Computed values

An O atom (bonded to 2 In and 2 Zn at 1.89 to 2.19 Å) in amorphous InGaZnO4 of low density (5.53 g/cm³) (defect-free, quenched sample 4) was studied in r2SCAN meta-GGA (remark: such values missed their lab check; a learned potential made the glass), where its ¹⁷O quadrupolar coupling constant C_Q equals -1.58 MHz and its electric field gradient asymmetry parameter equals 0.64.

Within PBEsol ΔSCF on r2SCAN+rVV10 geometries, an F atom (bonded to B; one of 3 alike) of intact adsorbed BF3 on dried amorphous SiO2, with strained, exposed Si and 1.4 free OH per nm² (coverage 0.69 per nm²) (remark: its lab check passed, but had no case like this; one small patch, and a learned potential made the glass; the surface is metastable, as it has a lower form; at best metastable, as a reacted form is lower) is found to have a F 1s core-electron binding energy (CEBE) from the adsorbate-free substrate's vacuum level on a scale anchored to one measured line of 691.28 eV.